Task: estimate the r2SCAN result for GaSb:In (F-43m, N_In = 5.5×10²⁰ cm⁻³, 3.12% of Ga sites) (neutral impurity under periodic boundary conditions, site-symmetry group -43m, cell constrained to the undoped r2SCAN+rVV10 lattice) (remark: not checked against measurements).
Answer: mean In nearest-neighbour bond length 2.770 angstrom, shift of In away from its nominal lattice site 0.00 angstrom and avg. NN bond length of the replaced host atom (undoped) 2.643 angstrom